{"formula": "amorphous In-Zn mixed oxide with a molar In-to-Zn ratio of 1:5", "case": "In atom (bonded to 5 O; 3.85 Å from the defect) at an O vacancy holding one H (charge -1; as H on metal; the missing O was bonded to 1 In and 3 Zn; nearest metals Zn at 1.9 Å, Zn at 2.0 Å, Zn at 2.1 Å, In at 2.6 Å and Zn at 3.1 Å)", "xc": "HSE06 on r2SCAN geometries", "remark": "such values missed their lab check, which had only other elements; a learned potential made the glass; metals trap two of the electrons, and in HSE06 such forms are almost never as stable as charge +1", "quadrupole coupling constant C_Q of ¹¹⁵In [MHz]": -43}
{"formula": "alpha-cristobalite SiO2 (101) surface carrying 4.9 × 10¹⁴ single silanols/cm²", "case": "band of the rock of CH3 bonded to Si (the highest in wavenumber of 3 such; 3 modes per cell) at the reacting site before the step O-SiMe3* + Al2Me6 → O-Al2Me5* + SiMe4 (earlier: SiMe3(NMe2) binds at O-H and loses NMe2 as HNMe2), 1.6 nm² per periodic cell", "xc": "rev-vdW-DF2", "remark": "not checked against measurements", "I_IR per cell (E ⊥ surface) [km/mol]": 18}
{"formula": "amorphous In-Ga oxide (In:Ga = 1:2)", "case": "O atom (bonded to 2 In and 2 Ga; 3.81 Å from the defect) at an O vacancy with two H 3.5 and 4.1 Å away (charge 0; as two H on metals; the missing O was bonded to 1 In and 2 Ga; the metals nearest to the vacant site are Ga at 2.0 Å, In at 2.0 Å, Ga at 2.3 Å, In at 3.0 Å and In at 3.5 Å)", "xc": "r²SCAN", "remark": "such values missed their lab check; a learned potential made the glass", "NQCC C_Q for ¹⁷O [MHz]": 0.98, "quadrupolar asymmetry parameter η_Q": 0.67}
{"formula": "clean m-HfO2(-111)", "case": "N atom (in C2H6N; bonded to 2 C, and to Hf of the surface) of the adsorbed product of the step Sn(NMe2)4 → Sn(NMe2)3* + NMe2*, at a coverage of 0.76/nm²", "xc": "r2SCAN on r2SCAN+rVV10 geometries", "remark": "the product may have lower forms", "atoms-in-molecules (AIM) charge on N in the ground state [e]": -1.27, "final-state Bader charge of N, including the core-hole charge [e]": -1.20, "screening electrons gained by the adsorbate with the core hole (Bader count, which overstates charge transfer)": 0.28}